Task: estimate the N12-SX result for NaAgMnTe2 in Cm, #8 (at 1.5 GPa).
Answer: largest local spin magnetic moment μ_spin 4.246 Bohr magnetons

Q: What does DFT (PBEsol) give for HfCo6Ge6 in P6/mmm, #191 (+0.8% biaxial strain in the (10-10) plane)?
A: The electronic density of states near the Fermi level (within about 0.4 eV) is 0.717 states/eV per atom, the strain energy per atom is 2.127 meV atom⁻¹ and the mean in-plane stress (negative in compression) is 3.302 GPa.

Task: estimate the hybrid DFT (HSE06) result for Hf4CN2 in P1, #1 (P1 order with 25% unlike pairs) (remark: doubtful: it includes the strain energy of another functional's geometry).
Answer: E − E(C2/m ordering) -24.07 meV atom⁻¹

Q: What does r2SCAN+rVV10 give for SrNi2Ga2 in I4/mmm, #139 (on the lattice of SrNi2Si2)?
A: The electronic density of states near the Fermi level (within about 0.2 eV) is 0.687 states/eV per atom.

Q: What does SCAN give for TaV2P3 in Immm, #71 (at 3 GPa)?
A: The electronic density of states near the Fermi level (within about 0.2 eV) is 0.789 states/eV per atom.

Q: What does hybrid DFT (HSE06) give for TaSn2PtS8 in P3m1, #156?
A: The computed bandgap is 0.00 eV.

Task: estimate the DFT (r2SCAN) result for Sc5AlTe4 in I4/m, #87 (at 0.5 GPa).
Answer: computed bandgap 0.00 eV

Q: What does DFT (r2SCAN) give for Co4VGe in Pmc2_1, #26 (remark: doubtful: it includes the strain energy of another functional's geometry)?
A: The formation energy from the elements is -0.04 eV/atom.

Task: estimate the M06-SX result for Pb3CdSSe3 in Imm2 (-1% uniaxial strain along [100]).
Answer: computed direct gap E_g,dir 1.720 eV

Q: What does HSE06+D3(BJ) give for HfZr2S3Se3 in R3, #146 (-0.5% uniaxial strain along [11-20])?
A: The computed bandgap is 1.29 eV.

Task: estimate the MS-PBEl result for Co2Cu4Al9 in P-3m1, #164 (remark: doubtful: it includes the strain energy of another functional's geometry).
Answer: formation energy from the elements -0.34 eV/atom

Task: estimate the DFT (r2SCAN) result for WHf3S4Se4 in Cm (Cm order with 50% unlike pairs).
Answer: cell volume per atom 23.1 Å³/atom

Q: What does DFT (PBEsol) give for BaSrRhGe in R3m, #160 (-1% biaxial strain in the (0001) plane)?
A: The cell volume per atom is 33.4 Å³/atom.

Task: estimate the LDA+SOC result for Cd3PbS3Se in P4/mmm, #123 (on the lattice of Cd3HgS3Se).
Answer: electronic density of states near the Fermi level (within about 0.2 eV) 0.158 states/eV per atom

Q: What does DFT (PBEsol) give for InB3N4 in Amm2, #38?
A: The cell volume per atom is 9.7 Å³/atom.

Q: What does MACE-MPA-0 (machine-learned potential) give for KLaSn2O6 in P4/mmm?
A: The G_H is 81.99 GPa, the modulus of elasticity (Hill average) is 207.5 GPa, the elastic constant C11 is 268.7 GPa, the elastic constant C12 is 74.11 GPa, the elastic constant C13 is 90.98 GPa and the elastic constant C33 is 279.8 GPa.

Task: estimate the DFT (r2SCAN) result for Ba3In2O6 in I4/mmm (+1.5% uniaxial strain along [100], other dimensions held).
Answer: electron effective mass m* 0.35 m_e

Task: estimate the DFT (PBEsol) result for Lu3IrO6 in R-3, #148.
Answer: formation energy from the elements -2.80 eV/atom

Q: What does SOGGA give for LuCoF5 in C2/c, #15?
A: The magnetic moment is 0.43 Bohr magnetons per atom.

As measured, unstrained GaAs (zincblende, F-43m) has a band gap of 1.4 eV.
Task: estimate the TPSSh result for wurtzite GaAs in P6_3mc, #186 (+3.6% shear strain between [0001] and [1-100]).
Answer: computed direct gap E_g,dir 1.113 eV and 50th-percentile optical transition energy 4.398 eV

Task: estimate the PBEsol+DMFT result for Ru6BSi2 in P-62m, #189.
Answer: largest screened d-shell local moment in the paramagnetic phase 0.128 Bohr magnetons, largest instantaneous d-shell magnetic moment 1.545 Bohr magnetons and quasiparticle mass enhancement 1.199

Task: estimate the PET-MAD-S 1.6 (machine-learned potential) result for HfPdSi in Pnma, #62 (-1.5% biaxial strain in the (001) plane).
Answer: strain energy per atom 7.128 meV atom⁻¹ and mean in-plane stress (negative in compression) -4.870 GPa

Q: What does DFT (r2SCAN) give for Y3N2 in R-3m, #166?
A: The formation energy from the elements is -1.53 eV/atom.

Q: What does OFR2 give for In3Lu4Ga in P4/mmm, #123?
A: The cell volume per atom is 23.1 Å³/atom.